Calculated properties

Within r²SCAN+rVV10, chalcopyrite LiGaTe2 is found to have a phonon thermal conductivity κph in the direction where it is highest, from the Boltzmann equation with r2SCAN at 300 K of 7.19 W m⁻¹ K⁻¹ and a relative increase in κph at T = 300 K with all elements monoisotopic (r²SCAN including dispersion forces) of 3.02 %.